Simulation summary

Compound; Symmetry; Functional; Remark; TO phonon wavenumber at the Brillouin zone centre [1/cm]; expt.
rock salt strontia; Fm-3m; r²SCAN+D3; -; 221; zone-centre TO phonon 227 cm⁻¹
corundum-type Mg4Ta2O9; P-3c1; RPBE; the highest polar mode's; 719; -
rock-salt MnO; Fm-3m; revTPSS; the mean of the levels into which its lower symmetry splits it; 205; zone-centre TO phonon 262 cm⁻¹ (infrared reflectivity oscillator fit)
CsCl-type cesium iodide; Pm-3m; B3LYP; -; 40.0; zone-centre TO phonon 62 cm⁻¹ (infrared reflectivity oscillator fit)
cubic aluminum nitride; F-43m; vdW-DF3-opt2; -; 650; zone-centre TO phonon 655 cm⁻¹ (zincblende)
franklinite (ZFO); -; r²SCAN+D3; the highest polar mode's; 515; -
beta-silver(I) molybdate; -; r²SCAN0; the highest polar mode's; 819; -
cubic nickel monoxide; -; r²SCAN+D4; -; 390; zone-centre TO phonon 400 cm⁻¹ (298 K, green NiO, infrared)